| formula | symmetry | case | functional | remark | result |
|---|---|---|---|---|---|
| VNi | P4/nmm | Co substituting for Ni, 1 in 16 | DFT-HSE06 | - | substitutional energy 0.68 eV |
| Br₂K | C2/m | - | DFT-PBEsol | - | electron effective mass 0.78 m_e |
| BiIn3Se6 | P21/m | (010) surface, 6.2 Å film | r2SCAN+rVV10 | - | specific surface energy 0.66 J/m2 |
| In3Al4As5Sb2 | Cm | Pb substituting for In (site 2 of 3), 1 in 9 | SCAN | doubtful: it includes the strain energy of another functional's geometry | substitutional energy 1.47 eV |
| GaInIr₂(110) | P4/mmm | 12.6 Å slab | DFT-r2SCAN | - | specific surface energy 1.65 J/m2 |
| K₂Se₄SnTh | P2/m | neutral V_Th, relative to the pure elements, supercell of 32 atoms | DFT-r2SCAN | - | E_form 7.02 eV |
| Ag₂CoSc₃(010) | Cmmm | 20.5 Å slab | DFT-PBEsol | - | calculated energy band gap 0.00 eV |
| SrGaTaO5 | C2/c | (110) surface, 10.4 Å film | SCAN+rVV10 | - | E_vac − E_VBM 6.07 eV |